crystal  case  functional  remark  result
MgCp2 adsorbed on bare monoclinic ZrO2(-111)  molecular adsorption, coverage 0.75 nm⁻²  HSE06-D3//r2SCAN+rVV10  not checked against measurements; partly dissociated, with a bond stretched by over 18%  E$_{slab}$+ads − E$_{slab}$ − E$_{ads}$,free -2.32 eV
a shorted capacitor of wurtzite Al0.67Sc0.33N (0001) between Pt(111) electrodes  16 cation planes thick, ordered alloy with zigzag chains of the rarer cation, fcc Pt strained to fit the film, abrupt single-domain model  RPBE on r2SCAN+rVV10 geometries  the same calculation in r2SCAN+rVV10 missed its lab check; includes any change in the interface's bonding  Φ$_{n}$(P away from electrode) − Φ$_{n}$(P toward electrode) -0.31 eV
few-layer WS$_{2}$ (N = 3) with an AbA-BcB-CaC stacking pattern  notation starts at the bottom, capitals mark anions, charge added by symmetric dual gating, carriers thermalized at 300 K, structure kept fixed, step is the potential change from the lower vacuum to the upper, each extrapolated to the plane centered between the outermost atoms  rev-vdW-DF2 with spin-orbit coupling  the same calculation in r2SCAN+rVV10 missed its lab check  potential step ΔV at 3×10¹³ cm⁻² electron doping -26.0 mV
dication [Ti(C$_{5}$H$_{7}$O$_{2}$)(OH)(H$_{2}$O)$_{3}$]²⁺ in water  octahedral, singlet, ligand bound by 2 carbonyl O; ligand, in any protonation state: acetylacetonate  B3LYP-D4/C-PCM with no outer waters  -  bond length from Ti to the ligand's carbonyl O 1.909 Å; Ti–OH bond length 1.762 angstrom; length of the shortest Ti–OH₂ bond 2.087 angstrom; length of the longest titanium–water bond 2.108 angstrom